Simulation summary

* rhombohedral P₂S₆Sn₂ (R3̄), start: r²SCAN: G0W0@r2SCAN least direct gap by G0W0 from r2SCAN 2.65 eV, excess of the least direct gap over the band gap by G0W0 from r2SCAN 0.27 eV